Formula	System	Functional	Remark	Result
Ru(0001)-(2×2) with 0.25 ML of O in hcp sites	surface Ru atom (bonded to O and 9 Ru, and to N of the adsorbate; 0.9 Å below the adsorbate-free surface's top heavy atom) beside intact adsorbed HfCp(NMe2)3, coverage 0.99 per nm²	PBEsol ΔSCF on r2SCAN+rVV10 geometries	its lab check passed, but had no case like this	core-level Ru 3d5/2 binding energy (from the Fermi level, calibrated to one measured line) 280.14 eV; core-level Ru 3d5/2 binding-energy shift (relative to the substrate's own line) 0.15 eV
clean RuAl(110) slab	surface Ru atom (bonded to 6 Al and 4 Ru, and to 2 O of the adsorbate; 0.1 Å above the adsorbate-free surface's top heavy atom) beside reacted O3 (split into 3 × O (on Al and Ru)), coverage 1.00 per nm²	PBEsol ΔSCF on r2SCAN+rVV10 geometries	its lab check passed, but had no case like this; its calibration, in a metal, may not carry over; other products may be lower	core-level Ru 3d5/2 binding energy (from the Fermi level, calibrated to one measured line) 279.45 eV